| Crystal | System | Theory | Result |
|---|---|---|---|
| gaseous ZrCl4(NHMe2) | name: tetrachloro(dimethylamine)zirconium | ωB97X-D3(BJ) | length of the shortest bond between central Zr and ligand Cl 2.342 Å; maximum Zr–Cl distance (central atom to ligand) 2.356 Å; Zr-N internuclear distance 2.428 Å; smallest ∠(Cl–Zr–Cl) 97 °; ∠(Cl–Zr–Cl)_max 121 °; smallest ∠(Cl–Zr–N) 82 ° |
| gaseous ZrCl3(acac) | name: (acetylacetonato)trichlorozirconium | ωB97X-D3(BJ) | length of the shortest bond between central Zr and ligand Cl 2.342 Å; maximum Zr–Cl distance (central atom to ligand) 2.363 Å; length of the shortest bond between central Zr and ligand O 2.058 Å; maximum Zr–O distance (central atom to ligand) 2.137 Å; smallest ∠(Cl–Zr–Cl) 99 °; ∠(Cl–Zr–Cl)_max 116 ° |
| gaseous ZrCl3(StBu) | name: (tert-butanethiolato)trichlorozirconium | ωB97X-D3(BJ) | length of the shortest bond between central Zr and ligand Cl 2.313 Å; maximum Zr–Cl distance (central atom to ligand) 2.335 Å; Zr-S internuclear distance 2.378 Å; smallest ∠(Cl–Zr–Cl) 109 °; ∠(Cl–Zr–Cl)_max 111 °; smallest ∠(Cl–Zr–S) 103 ° |
| gaseous ZrCl4(PH3) | - | PBE0-D3(BJ) | smallest Zr-Cl interatomic distance, central atom to ligand 2.337 Å; longest Zr–Cl coordination distance at the Zr center 2.348 Å; Zr-P bond distance, center to ligand 2.874 Å; IAO charge on the central Zr 1.20 e; net Bader charge on the Zr center 2.37 e |
| gaseous ZrCl3(NMe2) | - | PBE0-D3(BJ) | smallest Zr-Cl interatomic distance, central atom to ligand 2.342 Å; longest Zr–Cl coordination distance at the Zr center 2.353 Å; Zr-N bond distance, center to ligand 1.973 Å; IAO charge on the central Zr 1.30 e; net Bader charge on the Zr center 2.36 e |
| gaseous ZrCl4(py) | name: tetrachloro(pyridine)zirconium | ωB97X-D3(BJ) | length of the shortest bond between central Zr and ligand Cl 2.341 Å; maximum Zr–Cl distance (central atom to ligand) 2.353 Å; Zr-N internuclear distance 2.439 Å; smallest ∠(Cl–Zr–Cl) 96 °; ∠(Cl–Zr–Cl)_max 119 °; smallest ∠(Cl–Zr–N) 82 ° |